DFT results

With DFT (r2SCAN), we obtain for TiSnTe4 (space group I-4) a calculated largest energy gap near the Fermi level of 0.215 eV and a calculated HOMO-LUMO energy gap ΔEHL of 0.215 eV.
With DD-r2SCANH, we obtain for Mn substituting for Zr (MnZr) in c-trizirconium tetranitride (space group I-43d) (1 in 12) (remark: doubtful: the moment doesn't fit the electron count, so bands are partly filled on this k-mesh) a calculated largest energy gap near the Fermi level of 0.380 eV, a calculated HOMO-LUMO energy gap ΔEHL of 0.000 eV, a total spin moment per cell of 3.75 μ_B and a largest local magnetic moment (spin contribution) of 3.748 μ_B. In experiments on undoped Zr3N4 (cubic (c-Zr3N4), I-43d), the band gap is 1.6 eV.
With SCAN+rVV10, we obtain for K2N2O5 (space group P1) a calculated largest energy gap near the Fermi level of 2.869 eV and a calculated HOMO-LUMO energy gap ΔEHL of 2.869 eV.
With EV93, we obtain for a neutral O interstitial (O_i) in silver potassium carbonate (space group Pcca) (24-atom cell) a calculated largest energy gap near the Fermi level of 1.371 eV and a calculated HOMO-LUMO energy gap ΔEHL of 0.208 eV.
With DFT (PBEsol), we obtain for a neutral O-site vacancy (VO) (site 1 of 3) in iron(II) pyrophosphate (space group C2/m) (33-atom cell) (remark: doubtful) a calculated largest energy gap near the Fermi level of 0.280 eV.
Calculations on lead monoxide (space group P2_12_12_1) with hybrid DFT (HSE06) yield a calculated largest energy gap near the Fermi level of 2.918 eV and a calculated HOMO-LUMO energy gap ΔEHL of 2.918 eV. As measured, PbO (α-PbO litharge, tetragonal, P4/nmm) has a band gap of 1.92 eV.
Calculations on S substituting for O (next to 1 Hf and 1 Zr) in Ba3Hf2ZrO9 (space group P-3m1) (1 in 18) with r2SCAN+D3(BJ)-ATM yield a calculated largest energy gap near the Fermi level of 2.795 eV and a calculated HOMO-LUMO energy gap ΔEHL of 2.795 eV.
With hybrid DFT (HSE06), we obtain for InAl4P2As3 (space group Cm) a calculated largest energy gap near the Fermi level of 2.146 eV and a calculated HOMO-LUMO energy gap ΔEHL of 2.146 eV.
Calculations on a neutral Sn-site vacancy (VSn) (5-fold site) in tin(II) chloride (space group C2/m) (27-atom cell) with hybrid DFT (HSE06) yield a calculated largest energy gap near the Fermi level of 2.614 eV and a calculated HOMO-LUMO energy gap ΔEHL of 2.614 eV. Experiment gives undoped SnCl2 (Pnma) a band gap of 3.9 eV.
With r2SCAN+rVV10, we obtain for a neutral Pb-site vacancy (VPb) in lead titanium oxide (space group P2_1/m) (30-atom cell) (remark: doubtful) a calculated largest energy gap near the Fermi level of 1.674 eV.
Calculations on Bi substituting for Ta (BiTa) in double perovskite strontium aluminum tantalate (space group Fm-3m) (1 in 4) with DD-RSH-CAM yield a calculated largest energy gap near the Fermi level of 5.419 eV and a calculated HOMO-LUMO energy gap ΔEHL of 5.419 eV.
Calculations on a neutral Fe-on-Rh antisite defect (FeRh) in RhFeNi2O6 (space group R3) (40-atom cell) with hybrid DFT (HSE06) yield a calculated largest energy gap near the Fermi level of 1.004 eV, a calculated HOMO-LUMO energy gap ΔEHL of 0.369 eV, a total spin moment per cell of 33 μ_B and a largest local magnetic moment (spin contribution) of 4.135 μ_B.
Calculations on Na2CdSnTe4 (space group I-4) with TASK yield a calculated largest energy gap near the Fermi level of 2.157 eV and a calculated HOMO-LUMO energy gap ΔEHL of 2.157 eV.
Calculations on VP2O7 (space group P1) with DSH yield a calculated largest energy gap near the Fermi level of 7.970 eV, a calculated HOMO-LUMO energy gap ΔEHL of 7.970 eV and a largest local magnetic moment (spin contribution) of 0.850 μ_B.
Calculations on a neutral Hg interstitial (Hg_i) in Na2HgBr4 (space group Cmmm) (28-atom cell) with DD-r2SCANH (remark: doubtful) yield a calculated largest energy gap near the Fermi level of 2.209 eV.
Calculations on MgCd4ZnTe6 (space group P3m1) with MS-PBEl yield a calculated largest energy gap near the Fermi level of 1.071 eV and a calculated HOMO-LUMO energy gap ΔEHL of 1.071 eV.